First-principles data

At the DFT-r2SCAN level, In substituting for Zn in Sc2ZnO4 [Fd-3m] (1 in 4) shows a lattice constant a of 8.812 Å, an average bond length at the dopant site (4 nearest neighbors) of 2.159 Å and a relative change in volume per atom of 2.962 %.
At the DFT-PBEsol level, the Co-Cu compound Co7Cu3 [Amm2] shows a formation enthalpy of 0.09 eV atom⁻¹.